Calculated properties

According to DFT (r2SCAN), δ′-strontium metasilicate has a m$_h$* (∥ b) of 3.7 m_e and a valence-band hole effective mass at an angle of 7° to c of 24 m_e.

At the DFT (r2SCAN) level, Li$_4$CeO$_4$ (Cmcm, #63) shows a m$_h$* (∥ c) of 1.0 m_e, a m$_h$* (∥ a) of 2.0 m_e and a m$_h$* (∥ b) of 7.4 m_e.

According to DFT (r2SCAN), Cu$_2$CoGeSe$_4$ (I$\bar{4}$2m, #121) has an ab-plane hole mass of 0.73 m_e and a m$_h$* (∥ c) of 4.2 m_e.

According to r2SCAN+rVV10, C$_7$H$_8$S$_3$ (P2$_1$2$_1$2$_1$, #19) has a m$_h$* (∥ a) of 4.8 m_e, a m$_h$* (∥ c) of 7.0 m_e and a m$_h$* (∥ b) of 12 m_e.

According to r2SCAN+rVV10, AgCuZnSiTe$_4$ (I$\bar{4}$, #82) has an ab-plane hole mass of 0.43 m_e and a m$_h$* (∥ c) of 0.44 m_e.

According to r2SCAN+U, KFe$_2$O$_4$(O$_2$) (P$\bar{1}$, #2) has a hole effective mass at 6° from the a axis of 5.8 m_e, a hole effective mass along a direction 20° from [011] of 11 m_e and a hole effective mass along a direction 4° from [01$\bar{1}$] of 20 m_e.

According to DFT (r2SCAN), NaBeBO$_3$ (P$\bar{1}$, #2) has a hole effective mass along a direction 11° from [110] of 1.7 m_e, a hole effective mass along a direction 14° from [1$\bar{1}$1] of 3.1 m_e and a hole effective mass along a direction 16° from [011] of 11 m_e.

At the r2SCAN+rVV10 level, SeO$_2$ (selenium(IV) oxide) (Cc, #9) shows an effective hole mass along a direction tilted 8° from the normal to the a–b plane of 2.4 m_e, a hole effective mass at 8° from the a axis of 4.4 m_e and a m$_h$* (∥ b) of 4.8 m_e.